a-InGaZnO4 (cooled at 3 K/ps) with interstitial H, model 5 (168 atoms/cell) / DD-PBE0 + transition-state theory with r²SCAN prefactors (remark: a learned potential made the glass; the activation energy is too high, to judge by measurements) / log10 of the defect's diffusivity in cm²/s (charge +1, at 100 °C): -15.6 / log10 of the defect's diffusivity in cm²/s (charge +1, at 200 °C): -12.6 / log10 of the defect's diffusivity in cm²/s (charge +1, at 300 °C): -10.7 / log10 of the defect's diffusivity in cm²/s (charge +1, at 400 °C): -9.4
hexafluorobutadiene adsorbed on amorphous SiO2 with 4.1 OH per nm², coverage 0.69 per nm², intact / rev-vdW-DF2//r²SCAN+rVV10 (remark: the same calculation in r2SCAN+rVV10 missed its lab check; one small patch, and a learned potential made the glass; the surface is metastable, as it has a lower form) / adsorption energy (negative if bound): -0.61 eV
amorphous phase of In-Ga-Zn-O with 2:1:3 cation stoichiometry, O atom (bonded to 3 In and 1 Zn; 2.52 Å from the defect) at an O vacancy holding one H (charge +1; as H on metal; the missing O was bonded to 1 In and 2 Zn; nearest metals Zn at 2.0 Å, Zn at 2.2 Å, In at 2.5 Å, Zn at 3.0 Å and In at 3.1 Å) / r2SCAN (remark: not checked against measurements; a learned potential made the glass; without the cell's charged background, about 0.2 eV higher per unit of positive charge; with the core hole its sign may differ) / initial-state O 1s binding-energy shift (relative to its element's mean in the defect-free film): -0.16 eV / initial-state O 1s binding-energy shift (relative to the same atom without the defect): -0.12 eV
cleavage of the Si–N bond in the silicon nitride model cluster Si(NH2)3-NH2 by aqueous HF2⁻ in the presence of NH4⁺, reactants plus 3 explicit H2O, preformed etchant complex conc. 1 M, associative mechanism, alt. to lowest path found / PBE0-D3(BJ)/SMD//B3LYP-D4 (remark: this method missed its lab check; ωB97M-V's Si-N barriers are far below those from measured etch rates) / Gibbs energy barrier at 25 °C (largest rise from the reactants or any minimum reached first): 30.6 kJ/mol
non-crystalline Al2O3, reaction Al-O + CH3OH → Al-OCH3 + H-O of one molecule with one Al-O bond, at one 1.72 Å bond picked for a low product, with the attacked Al bonded to 4 O, and the leaving O to 3 Al at angles of 127° and 148° to the bond, before the molecule comes / r²SCAN+rVV10 (remark: a learned potential made the glass) / Bader charge of the attacked Al: 2.48 e / Bader charge of the leaving O: -1.66 e
the gas-phase abstraction RhF6 + H → RhF5 + HF / PW6B95-D3(BJ) on a saddle from the learned potential OrbMol-v2 (remark: not checked against measurements; DFT didn't confirm this saddle) / transition-state electronic energy relative to the separated reactants (triplet path): 63.4 kJ/mol
gas-phase dissociation YCl3(NCMe)⁺ → YCl2(NCMe) + Cl⁺, NCMe: acetonitrile / ωB97M-V//ωB97X-D3(BJ) (remark: not checked against measurements) / dissociation energy at 0 K: 8.60 eV
bare (100)-oriented TiN surface, ordered monolayer of the phosphonic acid C18H39O3P (R-PO(OH)2 → RPO3* + H2, R = octadecyl), molecular coverage 3.74 nm⁻², 1 per periodic cell / r²SCAN+rVV10 on rev-vdW-DF2 geometries (remark: not checked against measurements) / reaction energy per molecule (from the uncoated surface and the gas, negative if favourable): -4.50 eV / work function of the uncoated surface: 2.80 eV